Calculated properties

formula & space group & system & theory & remark & result \\
\hline
CaAgP$_{3}$O$_{9}$ & P$\bar{1}$ & valence-band holes & r2SCAN with spin–orbit coupling & The holes are so heavy that they may hop rather than move in bands, which the calculation assumes & thermopower at 600 K for a doping level of 1e+18 cm⁻³ 758 μV K⁻¹; thermopower at 600 K for a doping level of 1e+19 cm⁻³ 559 μV K⁻¹; thermopower at 600 K for a doping level of 1e+20 cm⁻³ 360 μV K⁻¹; thermopower at 600 K for a doping level of 1e+21 cm⁻³ 158 μV K⁻¹ \\
BaSrTiS$_{4}$ & P2$_{1}$/m & valence-band holes & r2SCAN with spin–orbit coupling & - & maximum power factor divided by relaxation time at 300 K 14 ×10¹⁰ W/(m K² s); maximum power factor divided by relaxation time at 600 K 26 ×10¹⁰ W/(m K² s); maximum power factor divided by relaxation time at 900 K 32 ×10¹⁰ W/(m K² s) \\